Q: What does HSE06 on r2SCAN geometries give for an O atom (bonded to 2 In, 1 Ga and 1 Zn; 3.32 Å from the defect) at interstitial H (charge -1; as H on metal; nearest metals In at 1.8 Å, Ga at 2.1 Å, Ga at 2.6 Å, Ga at 2.8 Å and Ga at 2.8 Å) in InGaZnO$_4$ quenched into the amorphous state at 3 K ps⁻¹ (remark: such values missed their lab check; a learned potential made the glass; usually not the lowest form at this charge; includes a lasting rearrangement of the glass)?
A: The ¹⁷O quadrupole coupling constant (C_Q) is -3.48 MHz.